Simulation summary

Formula, Functional, Remark, Result
amorphous 24.2B2O3·46SiO2·29.8GeO2, r2SCAN+rVV10, a learned potential made the glass, density 2.542 g/cm3; elastic modulus 43.066 GPa; avg. CN of cations 3.609; average nearest-neighbor bond length 1.573 Å; E_form -2.490 eV per atom
a-Ge30Se70, r2SCAN+rVV10, a learned potential made the glass, density 4.05 g/cm3
Ni85B9P6 metallic glass, DFT-r2SCAN, a learned potential made the glass, density 8.514 g/cm3; average atomic coordination 11.967; average nearest-neighbor bond length 2.419 Å; E_form -0.048 eV per atom
a-Ag17Se83, r2SCAN+rVV10, a learned potential made the glass, density 5.25 g/cm3